Computed values

[scalar-relativistic r²SCAN] neutral Mo atom interacting with a neutral La atom in vacuum, molybdenum projectile, lanthanum target at rest, energies in the laboratory system, classical scattering by the repulsive branch of the lowest state identified (remark: not checked against measurements): nuclear contribution to the stopping cross section at 169 eV = 424 eV Å², nuclear contribution to the stopping cross section at 507 eV = 845 eV Å², nuclear contribution to the stopping cross section at 1691 eV = 1590 eV Å², nuclear contribution to the stopping cross section at 5072 eV = 2590 eV Å²